Simulation summary

Calculations on UO3 (P212121) with DFT-r2SCAN yield a vibrational free energy at 50 K of 61 meV atom⁻¹, a vibrational free energy at 100 K of 59 meV atom⁻¹, a vibrational free energy at 200 K of 47 meV atom⁻¹, a vibrational free energy at 298 K of 28 meV atom⁻¹, a vibrational free energy at 600 K of -69 meV atom⁻¹ and a vibrational free energy at 1000 K of -253 meV atom⁻¹.
With r2SCAN+U, we obtain for Fe$_{2}$La$_{3}$O$_{10}$ (C2/m) a vibrational free energy at 50 K of 59 meV atom⁻¹, a vibrational free energy at 100 K of 57 meV atom⁻¹, a vibrational free energy at 200 K of 46 meV atom⁻¹, a vibrational free energy at 298 K of 27 meV atom⁻¹, a vibrational free energy at 600 K of -68 meV atom⁻¹ and a vibrational free energy at 1000 K of -250 meV atom⁻¹.